DFT results

ScZr$_2$Zn$_6$, film, in (10$\bar{1}$0) orientation,, thickness ≈ 13 Å, indexed as {11-20} in the underlying hexagonal cell, In substituted for the outermost Zn by DFT-LDA -> WF 4.66 eV
Hf2N [Pnnm], (001) surface, 4.8 Å film by optB88-vdW -> WF 3.68 eV
Mg4In3Ga [P4/mmm], (110) surface, 9.1 Å film by HSE12 -> WF 3.97 eV
Ru$_4$Ir$_4$Co, film, in (100) orientation,, ~8 Å thick, indexed on the ordered crystal's axes by r2SCAN meta-GGA (remark: doubtful) -> WF 4.56 eV
rhombohedral Bi$_2$AsTe [R$\bar{3}$m, no. 166], (10$\bar{1}$0) surface, film thickness 7.8 Å by DFT (PBEsol) -> WF 4.30 eV
rhombohedral Pd$_3$Zn$_2$Al$_2$ [R$\bar{3}$m, no. 166], (0001) surface, film thickness 13.6 Å by r2SCAN meta-GGA -> WF 4.26 eV
tetragonal SrMg$_2$InSn [I4mm, no. 107], (100) surface, film thickness 7.0 Å by DFT (PBEsol) -> WF 3.59 eV
tetragonal TaCo$_4$Al$_5$ [P4/mmm, no. 123], (101) surface, film thickness 11.1 Å by DFT-LDA -> WF 4.34 eV
La$_3$Pd$_3$Ge, film, in (010) orientation,, ~9 Å thick, indexed on the ordered crystal's axes, outermost La replaced by Sc by r2SCAN meta-GGA -> WF 3.45 eV
tetragonal Pt$_3$AuZn$_2$ [P4/mmm, no. 123], (110) surface, film thickness 8.0 Å by DFT (PBEsol) -> WF 5.13 eV
Ti3MoAl2 [P-3m1], (11-20) surface, 8.9 Å film by HSE06 hybrid DFT -> WF 4.73 eV
hexagonal InSn$_3$ [P6$_3$/mmc, no. 194], (0001) surface, film thickness 10.9 Å by DFT (PBEsol) -> WF 4.13 eV
orthorhombic AgSbSe [Pnma, no. 62], (010) surface, film thickness 10.7 Å by r2SCAN meta-GGA -> WF 4.92 eV
orthorhombic Ti$_5$Sb [Cmmm, no. 65], (010) surface, film thickness 19.5 Å by DFT (PBEsol) -> WF 4.52 eV
triclinic Ti$_4$Nb$_2$Mo [P$\bar{1}$, no. 2], (001) surface, film thickness 18.1 Å by r2SCAN meta-GGA -> WF 3.88 eV
trigonal Hf$_2$VN$_3$ [P$\bar{3}$m1, no. 164], (10$\bar{1}$0) surface, film thickness 8.1 Å by HSE12+SOC (remark: doubtful) -> WF 3.67 eV
rhombohedral BaNi$_3$ [R$\bar{3}$m, no. 166], (11$\bar{2}$0) surface, film thickness 8.1 Å by r2SCAN+rVV10 (remark: doubtful: the cells may be in different spin or electronic states, so their differences needn't come from the stated change) -> WF 3.07 eV
tetragonal SrPdSi$_3$ [I4mm, no. 107], (100) surface, film thickness 10.7 Å by DFT-LDA -> WF 3.92 eV
monoclinic PtSeTe [P2$_1$/m, no. 11], (010) surface, film thickness 7.8 Å by LDA+SOC -> WF 5.20 eV
Au$_5$Zn$_2$Ga$_2$, film, in (001) orientation,, ~10 Å thick, indexed on the ordered crystal's axes, outermost Au replaced by Pt by HSE06 hybrid DFT (remark: doubtful) -> WF 4.23 eV
monoclinic Sc$_2$AgGa$_2$ [C2/m, no. 12], (010) surface, film thickness 4.2 Å by DFT (PBEsol) -> WF 4.04 eV
tetragonal Ta$_5$Mo$_3$ [P4/mmm, no. 123], (110) surface, film thickness 6.8 Å by DFT (PBEsol) -> WF 4.74 eV
orthorhombic HfNb$_2$TiO$_8$ [Imm2, no. 44], (010) surface, film thickness 10.1 Å by r2SCAN meta-GGA (remark: doubtful: a label or description may not fit the structure that was computed) -> WF 4.23 eV
tetragonal Hf$_4$CuGa [P4/mcc, no. 124], (101) surface, film thickness 8.1 Å by r2SCAN meta-GGA -> WF 3.72 eV
Ca2PtAs2, (001) film, about 10 Å thick (on the ordered crystal's own axes) by DFT (PBEsol) -> WF 4.25 eV
rhombohedral Mg$_2$YCu$_2$Ge$_2$ [R$\bar{3}$m, no. 166], (11$\bar{2}$0) surface, film thickness 8.4 Å by DFT (PBEsol) -> WF 3.92 eV
tetragonal ScPd$_7$As$_2$ [I4/mmm, no. 139], (100) surface, film thickness 6.0 Å by r2SCAN+D3(BJ) -> WF 4.37 eV
CaY2Au3 [P4/mmm], (101) surface, 10.1 Å film by HSE12s+SOC -> WF 3.40 eV
monoclinic In$_3$Ga$_2$Te$_5$ [C2/m, no. 12], (010) surface, film thickness 8.5 Å by DFT (PBEsol) -> WF 4.57 eV
rhombohedral LaFe$_2$Si [R$\bar{3}$m, no. 166], (11$\bar{2}$0) surface, film thickness 4.0 Å by DFT (PBEsol) -> WF 3.80 eV
cubic CaYAuSn [F$\bar{4}$3m, no. 216], (110) surface, film thickness 12.9 Å by r2SCAN+SOC -> WF 3.43 eV
Rh$_2$Ni$_3$, film, in (001) orientation,, ~13 Å thick ({110} of the parent cubic lattice) by HSE06 hybrid DFT (remark: doubtful) -> WF 4.40 eV